DFT results

Within PBE, CuAuCo [P3m1, no. 156] (at 7.5 GPa) is found to have a V/N of 13.4 Å3/atom.

CrMoS<sub>2</sub>Se<sub>2</sub> [P3m1, no. 156] (-2.4% biaxial strain in the (0001) plane) was studied in rev-vdW-DF2, where its relative change in the (0001) interplanar spacing equals 1.970 %.

Within EAM (force field), Co<sub>2</sub>PdPt [C2/m, no. 12] is found to have a B<sub>0</sub> of 224 GPa.

Within PBEsol, TaVSe5 [Pm] is found to have a V/N of 27.7 Å3/atom.

Within PBEsol, B<sub>4</sub>P<sub>2</sub>AsSb [Pmm2, no. 25] (+1% uniaxial strain along [001]) is found to have a calculated E<sub>g</sub>^dir of 0.751 eV.

Within MS2, AlGaScN<sub>3</sub> [P3m1, no. 156] is found to have a harmonic mean of the directional hole effective masses of 0.681 m0.

AlSc<sub>3</sub>N<sub>4</sub> [P-43m, no. 215] (+1.5% uniaxial strain along [110]) was studied in SevenNet-0+D3(BJ) (machine-learned potential) (remark: without LO-TO splitting), where its highest Γ-point phonon frequency equals 684 cm^-1.

Cs2SnGeI6 [P4/m] was studied in PBEsol, where its cell parameter a equals 8.381 Å, its lattice parameter c equals 6.103 Å, its volumetric mass density equals 4.720 g/cc, its average nearest-neighbor distance equals 3.163 Å, its shortest Ge–X distance (X in the first shell) equals 2.929 Å and its first-shell Ge bond distance (max.) equals 3.051 Å.

Within r2SCAN+D3(BJ), In3GaSe4 [Pm] is found to have a ΔE<sub>f</sub> of -0.65 eV/atom.

Ni<sub>9</sub>Fe<sub>2</sub>Mn [Cmmm, no. 65] was studied in LDA, where its net magnetization equals 1.19 μ_B/atom.

Within PET-OMAD-S (machine-learned potential), BiMg [P-6m2, no. 187] (-2% biaxial strain in the (0001) plane) is found to have a wavenumber of the lowest-lying optical phonon at the Brillouin zone centre (negative if imaginary) of 117.3 cm^-1.

RuNi2Cu [P-6m2] was studied in PBE, where its cell parameter a equals 2.603 Å, its lattice parameter c equals 8.220 Å, its volumetric mass density equals 9.709 g/cc and its average nearest-neighbor distance equals 2.545 Å.